Calculated properties

non-crystalline SiO₂ with 4.1 surface OH groups per square nanometer, reaction O-[C2H6ClSi]* + HfCl4 → O-HfCl3* + [C2H6ClSi]Cl at a full inhibitor layer of dichlorodimethylsilane (bound by SiMe2Cl2 + H* → SiC2H6Cl* + HCl; 2.8 per nm²), 1.45 nm² periodic slab model by HSE06-D3(BJ)//r²SCAN+rVV10 (remark: not checked against measurements; one patch of a glass that a learned potential made; the slab has a lower form) → E_TS − E(separated reactants) 1.39 eV, transition-state energy relative to the adsorbed state 2.02 eV, reaction energy to the adsorbed products, relative to the separated reactants 0.01 eV, overall energy change of reaction from isolated reactants to isolated products 0.27 eV
clean (111) surface of copper, reaction Ru(tmm)(CO)3 → Ru(tmm)(CO)2* + CO* (Ru(tmm)(CO)3 = tricarbonyl(trimethylenemethane)ruthenium) at a full inhibitor layer of methanesulfonic acid (bound by MeSO3H → CH3SO3* + ½ H2; 5.4 per nm²), 1.48 nm² periodic slab model by rev-vdW-DF2//r²SCAN+rVV10 (remark: not checked against measurements; a higher saddle may lie on the way; a surface atom is drawn up, over an unknown barrier; an unconfirmed saddle; the inhibitors move aside, over an unknown barrier; the reference layer relaxed to a lower form) → E_TS − E(separated reactants) 1.58 eV, transition-state energy relative to the adsorbed state 2.00 eV, E_TS(inhibited) − E_TS(uninhibited), each at its best site 1.65 eV
a-Si₃N₄ with 4.3 NH₂/nm² and 4.3 NH/nm², reaction N-H* + Hf(NEtMe)4 → N-Hf(NEtMe)3* + HNEtMe (Hf(NEtMe)4 = tetrakis(ethylmethylamido)hafnium) at a full inhibitor layer of acetic acid (bound by AcOH + NH2* → C2H3O2* + NH3; 4.3 per nm²), less one molecule per cell,, 1.16 nm² periodic slab model by r²SCAN+rVV10 (remark: not checked against measurements; its edge-sharing tetrahedra may be unusually reactive; one patch of a glass that a learned potential made; the slab has a lower form) → E_TS − E(separated reactants) 0.07 eV, E_TS(inhibited) − E_TS(uninhibited), each at its best site 0.84 eV, reaction energy to the adsorbed products, relative to the separated reactants -0.15 eV, overall energy change of reaction from isolated reactants to isolated products 0.00 eV
clean (0001) surface of ruthenium, reaction RuCp2 → C10H9Ru* + H* (by C-H scission; RuCp2 = bis(cyclopentadienyl)ruthenium) at a full inhibitor layer of 3-hexyne (bound by hexyne → C6H9* + ½ H2; 3.2 per nm²), 1.57 nm² periodic slab model by r²SCAN+rVV10 (remark: not checked against measurements; a higher saddle may lie on the way; the inhibitors move aside, over an unknown barrier) → E_TS − E(separated reactants) 2.18 eV, transition-state energy relative to the adsorbed state 2.85 eV, E_TS(inhibited) − E_TS(uninhibited), each at its best site 4.26 eV
a-SiO₂ (1 OH per 6 Si, Si₃₆O₇₅H₆ supercell), reaction Si-OH + H2 → Si-H + H2O of one molecule with one Si-OH bond, for one reaction site picked to give a low-energy transition state, where O joining 1 H and 1 Si at 118° is displaced from Si bonded to 4 O, breaking a 1.62 Å bond by r²SCAN+rVV10 (remark: barely checked against measurements; the glass is a bond-switching model; probably about 0.2 eV too low, to judge by coupled cluster on molecules) → relative TS energy ΔE_TS (w.r.t. the gas-phase reactant and guest-free glass) 2.19 eV, energy barrier relative to the most stable pre-reaction complex at the bond 2.15 eV
non-crystalline HfO₂ with 6.7 surface OH groups per square nanometer, reaction [C6H6N]* + Hf(OtBu)4 → OtBu* + [C6H6N]Hf(OtBu)3 (Hf(OtBu)4 = tetrakis(tert-butoxo)hafnium) at a full inhibitor layer of aniline (bound by aniline + OH* → C6H6N* + H2O; 4.2 per nm²), less one molecule per cell,, 1.19 nm² periodic slab model by HSE06-D3(BJ)//r²SCAN+rVV10 (remark: not checked against measurements; an unconfirmed saddle; one patch of a glass that a learned potential made) → E_TS − E(separated reactants) 0.94 eV
amorphous Al2O3 with 7.2 OH per nm², reaction WF6 → WF5* + F* at a full inhibitor layer of bis(dimethylamino)dimethylsilane (bound by SiMe2(NMe2)2 + H* → SiC4H12N* + C2H7N; 1.8 per nm²), less one molecule per cell,, 1.11 nm² cell by optB88-vdW//r²SCAN+rVV10 (remark: not checked against measurements; one patch of a glass that a learned potential made; other bonds change too; the slab has a lower form; the top may be a constrained point on the way into the layer) → E_TS − E(separated reactants) -0.28 eV, E_TS(inhibited) − E_TS(uninhibited), each at its best site 1.02 eV
bare (100) face of TiN, reaction [C4H9S]* + Mo(NtBu)2(NMe2)2 → NMe2* + [C4H9S]Mo(NtBu)2(NMe2) (Mo(NtBu)2(NMe2)2 = bis(tert-butylimido)bis(dimethylamido)molybdenum) at a full inhibitor layer of butanethiol (bound by BuSH → C4H9S* + ½ H2; 5.6 per nm²), 1.78 nm² periodic slab model by rev-vdW-DF2//r²SCAN+rVV10 (remark: not checked against measurements; from a constrained structure, not a true saddle; the reference layer relaxed to a lower form) → E_TS − E(separated reactants) 8.24 eV, transition-state energy relative to the adsorbed state 8.75 eV
non-crystalline CaMgSi₂O₆, reaction Ca-O + H2O → Ca-OH + H-O of one molecule with one Ca-O bond, lowest identified by screening such bonds by rev-vdW-DF2 on r²SCAN+rVV10 geometries (remark: barely checked against measurements; a learned potential made the glass; probably about 0.2 eV too low, to judge by coupled cluster on molecules; the search is unsure in glasses with a metal; the molecule may have easier ways to react) → relative TS energy ΔE_TS (w.r.t. the gas-phase reactant and guest-free glass) -0.25 eV
hydrogenated amorphous silicon carbonitride (SiCN:H) with 39% H (modelled as Si36N22C28H54), reaction Si-CH3 + NH3 → Si-NH2 + CH4 of one molecule with one Si-CH3 bond, mean over 3 typical bonds by r²SCAN on r²SCAN+rVV10 geometries (remark: barely checked against measurements; the glass is a bond-switching model; probably about 0.2 eV too low, to judge by coupled cluster on molecules) → relative TS energy ΔE_TS (w.r.t. the gas-phase reactant and guest-free glass) 2.43 eV
clean (110) surface of tungsten, reaction HfCl4 → HfCl3* + Cl* at a full inhibitor layer of benzenethiol (bound by PhSH → C6H5* + S* + ½ H2; 2.0 per nm²), less one molecule per cell,, 1.48 nm² periodic slab model by r²SCAN+rVV10 (remark: not checked against measurements) → E_TS − E(separated reactants) -2.47 eV, transition-state energy relative to the adsorbed state 0.18 eV, E_TS(inhibited) − E_TS(uninhibited), each at its best site 0.55 eV, reaction energy to the adsorbed products, relative to the separated reactants -3.04 eV
Si(100)-(2×1):H with one H per dimer atom, reaction Si-H* + MoO2Cl2 → Si-MoO2Cl* + HCl at a full inhibitor layer of butylphosphonic acid (bound by BuPO3H2 + H* → PC4H10O3* + H2; 5.1 per nm²), 1.18 nm² periodic slab model by optB88-vdW//r²SCAN+rVV10 (remark: not checked against measurements; from a constrained structure, not a true saddle; other bonds change too) → E_TS − E(separated reactants) 4.22 eV, transition-state energy relative to the adsorbed state 4.67 eV, E_TS(inhibited) − E_TS(uninhibited), each at its best site 3.65 eV
clean (110) surface of molybdenum, reaction Mo(NtBu)2(NMe2)2 → Mo(NtBu)(NMe2)2* + NtBu* (Mo(NtBu)2(NMe2)2 = bis(tert-butylimido)bis(dimethylamido)molybdenum) at a full inhibitor layer of 3-hexyne (bound by hexyne → C6H9* + ½ H2; 3.3 per nm²), 1.54 nm² periodic slab model by r²SCAN+rVV10 (remark: not checked against measurements; from a constrained structure, not a true saddle; its electronic state is in doubt) → E_TS − E(separated reactants) 5.41 eV, transition-state energy relative to the adsorbed state 6.21 eV, E_TS(inhibited) − E_TS(uninhibited), each at its best site 10.24 eV
a-SiOₓ (x = 1.5, Si₄₄O₆₆ model), reaction Si-O + HF → Si-F + H-O of one molecule with one Si-O bond, single site selected for low E_TS, d(Si–O) = 1.65 Å, θ(Si–O–Si) = 136°, attacked Si bonded to 3 O + 1 Si, leaving O to 2 Si by r²SCAN on r²SCAN+rVV10 geometries (remark: barely checked against measurements; the glass is a bond-switching model; probably about 0.2 eV too low, to judge by coupled cluster on molecules; the highest of 2 saddles) → relative TS energy ΔE_TS (w.r.t. the gas-phase reactant and guest-free glass) 0.47 eV, energy barrier relative to the most stable pre-reaction complex at the bond 0.76 eV
a-WO₃ surface (4.1 OH nm⁻²) representing the native oxide of tungsten, reaction [C4H12NSi]H* + Ru(EtCp)2 → [C4H12NSi]Ru(EtCp)* + EtCpH (Ru(EtCp)2 = bis(ethylcyclopentadienyl)ruthenium) at a full inhibitor layer of bis(dimethylamino)dimethylsilane (bound by SiMe2(NMe2)2 + 2 H* → SiC4H13N* + C2H7N; 2.0 per nm²), less one molecule per cell,, 1.46 nm² periodic slab model by HSE06-D3(BJ)//r²SCAN+rVV10 (remark: not checked against measurements; one patch of a glass that a learned potential made) → E_TS − E(separated reactants) 2.61 eV, transition-state energy relative to the adsorbed state 3.80 eV, reaction energy to the adsorbed products, relative to the separated reactants 1.68 eV
a-SiBCN containing 8 at.% H (Si₂₈B₂₄N₅₄C₈H₁₀ cell), reaction B-N + H2 → B-H + H-N of one molecule with one B-N bond, at one 1.44 Å bond picked for a low product, with the attacked B bonded to 2 N and 1 C, and the leaving N to 1 H and 2 B at angles of 104° and 114° to the bond by PBE0-D3(BJ) on r²SCAN+rVV10 geometries (remark: barely checked against measurements; the glass is a bond-switching model; this glass's gap and easiest reactions may be those of defects; probably about 0.2 eV too low, to judge by coupled cluster on molecules; a higher saddle may lie on the way) → relative TS energy ΔE_TS (w.r.t. the gas-phase reactant and guest-free glass) 1.36 eV, energy barrier relative to the most stable pre-reaction complex at the bond 1.36 eV
P2O5-SiO2 glass with an atomic ratio Si:P of 8:1 (model composition Si₃₂P₄O₇₄), reaction P=O + H2O → P(OH)-OH of one molecule with one P=O bond, lowest identified by screening such bonds by PBE0-D3(BJ) on r²SCAN+rVV10 geometries (remark: barely checked against measurements; the glass is a bond-switching model; probably about 0.2 eV too low, to judge by coupled cluster on molecules) → relative TS energy ΔE_TS (w.r.t. the gas-phase reactant and guest-free glass) 0.84 eV
methyl-terminated OSG (SiCOH) with Me/Si = 1.0 (Si₂₂C₂₂O₃₃H₆₆ cell), reaction Si-CH3 + H2O → Si-OH + CH4 of one molecule with one Si-CH3 bond, for one 1.83 Å Si–C bond selected for low product energy, attacked Si coordinated by 3 O and 1 C, leaving C by 3 H and 1 Si, at 108°, 111° and 113° to the breaking bond by r²SCAN on r²SCAN+rVV10 geometries (remark: barely checked against measurements; the glass is a bond-switching model; probably about 0.2 eV too low, to judge by coupled cluster on molecules) → relative TS energy ΔE_TS (w.r.t. the gas-phase reactant and guest-free glass) 2.06 eV, energy barrier relative to the most stable pre-reaction complex at the bond 2.01 eV
non-crystalline Hf₂Si₂O₅N₂, reaction Hf-O + H2O → Hf-OH + H-O of one molecule with one Hf-O bond, for one typical Hf–O bond of length 2.36 Å, Hf bound to 6 O and 1 N, departing O bound to 3 Hf, Hf–O–Hf angles of 91° and 124° to this bond by PBE0-D3(BJ) on r²SCAN+rVV10 geometries (remark: barely checked against measurements; a learned potential made the glass; other bonds change too; probably about 0.2 eV too low, to judge by coupled cluster on molecules; the search is unsure in glasses with a metal) → relative TS energy ΔE_TS (w.r.t. the gas-phase reactant and guest-free glass) 0.97 eV, energy barrier relative to the most stable pre-reaction complex at the bond 1.23 eV
clean (001) surface of C54-TiSi₂, reaction Hf(NMe2)4 → Hf(NMe2)3* + NMe2* (Hf(NMe2)4 = tetrakis(dimethylamido)hafnium) at a full inhibitor layer of trimethoxy(propyl)silane (bound by Si(nPr)(OMe)3 → SiC5H13O2* + CH3O*; 1.3 per nm²), 1.57 nm² periodic slab model by r²SCAN+rVV10 (remark: not checked against measurements; from a constrained structure, not a true saddle; the slab has a lower form) → E_TS − E(separated reactants) 1.17 eV, transition-state energy relative to the adsorbed state 1.96 eV, E_TS(inhibited) − E_TS(uninhibited), each at its best site 3.99 eV